Computed values

C2/m β-Ga2O3 with 2.5% Hf substitution on the Ga sublattice (9.5×10²⁰ dopants/cm³), periodic array of neutral dopants, site beside 6 O, at the undoped r2SCAN lattice, no spin-orbit coupling / LAK on r²SCAN geometries (remark: not checked against measurements) / height of the Fermi level above the conduction band bottom 1.002 eV